Computed values

With r2SCAN, we obtain for Mg at the Sc position in cubic Sc₂O₃ (24d Wyckoff site with 6 oxygen neighbors, average site–O distance 2.12 Å) (remark: this charge state isn't settled) a nearest-neighbour distance dNN of Mg (neighbour: O), charge +3 of 2.01 Å and a magnitude of the Mg displacement from its lattice site for defect charge +3 of 0.19 Å.